crystal, space group, case, method, remark, top optical phonon [cm⁻¹]
H-LaBO₃, -, +1% uniaxial strain along [001], DFT (PBE), without LO-TO splitting, 1233
Ge₅C₃, "P4̄3m, cubic", -2% uniaxial strain along [001], GFN1-xTB (tight binding), without LO-TO splitting, 518